With r2SCAN meta-GGA, we obtain for Y4Zn3Al in R-3m, rhombohedral a density of states N(E) averaged over approximately EF ± 0.4 eV of 0.689 states/eV per atom.
Calculations on a neutral palladium antisite on the zirconium site in HfZr2Pd in P4/mmm, tetragonal (32-atom cell) with HISS yield a density of states N(E) averaged over approximately EF ± 0.4 eV of 0.737 states/eV per atom.
With HSE06 hybrid DFT, we obtain for HfMoSi4 in P4/mmm, tetragonal a density of states N(E) averaged over approximately EF ± 0.4 eV of 0.216 states/eV per atom.
With HSE06 hybrid DFT, we obtain for Cd substituting for Sc in ScAu in Pm-3m (1 in 16) a density of states N(E) averaged over approximately EF ± 0.4 eV of 0.494 states/eV per atom.
Calculations on substitutional strontium on the lanthanum site (next to 1 Bi, 2 Ge and 3 Te) in La4GeBiTe2 in P2/m, monoclinic (1 in 16) with HSE06 hybrid DFT yield a density of states N(E) averaged over approximately EF ± 0.4 eV of 0.245 states/eV per atom.
With r2SCAN meta-GGA, we obtain for substitutional molybdenum on the titanium site in TiTa2Sb in P42/mmc, tetragonal (1 in 8) a density of states N(E) averaged over approximately EF ± 0.4 eV of 0.837 states/eV per atom.
With vdW-DF2, we obtain for barium iridate in C2/c, monoclinic a density of states N(E) averaged over approximately EF ± 0.4 eV of 0.611 states/eV per atom.
With vdW-DF-C09, we obtain for a neutral rhodium antisite on the molybdenum site (site 1 of 2) in Mo2IrRh in Pmm2, orthorhombic (32-atom cell) a density of states N(E) averaged over approximately EF ± 0.4 eV of 0.728 states/eV per atom.
Calculations on Pd substituting for Cu (next to 5 In and 9 Ni) in Ni5Cu3In4 in P3m1 (1 in 9) with r2SCAN meta-GGA yield a density of states N(E) averaged over approximately EF ± 0.4 eV of 0.546 states/eV per atom.
Calculations on TaNb2Se3 in R32, rhombohedral with WC yield a density of states N(E) averaged over approximately EF ± 0.4 eV of 0.710 states/eV per atom and a highest zone-center phonon frequency of the computed cell of 259.7 cm^-1.
With r2SCAN meta-GGA, we obtain for Nb2VAu2 in I4/mmm, tetragonal a density of states N(E) averaged over approximately EF ± 0.4 eV of 0.697 states/eV per atom.
Calculations on Sc substituting for Al in NiAl2O4 in I41/amd (1 in 8) with DFT-LDA yield a density of states N(E) averaged over approximately EF ± 0.4 eV of 0.447 states/eV per atom, a near-EF spin polarization of -98.82 %, a total spin moment per cell of 7.999 μB and a maximum local spin moment of 1.547 μB.
With vdW-DF-cx, we obtain for BaRhCu2 in R3m, rhombohedral a density of states N(E) averaged over approximately EF ± 0.4 eV of 0.570 states/eV per atom.
Calculations on Ca2PdZn7 in C222, orthorhombic with r2SCAN+SOC (remark: doubtful) yield a density of states N(E) averaged over approximately EF ± 0.4 eV of 0.369 states/eV per atom.
Calculations on substitutional phosphorus on the antimony site in SrYSb in I4/mmm, tetragonal (10% P) with HSE06 hybrid DFT yield a density of states N(E) averaged over approximately EF ± 0.4 eV of 0.750 states/eV per atom.
Calculations on Ta3TiV6W2 in R3m, rhombohedral with HSE06 hybrid DFT yield a density of states N(E) averaged over approximately EF ± 0.4 eV of 0.849 states/eV per atom and a Ta2V3W–Ti2V3W mixing energy (R-3m endmembers as reference) of 3.068 meV/atom.